We ran r2SCAN on the ordered Cd$_{0.8}$Hg$_{0.2}$Te (1 0 0) surface (Imm2, #44) (6.9 Å film) and found that its ionization energy is 5.4 eV.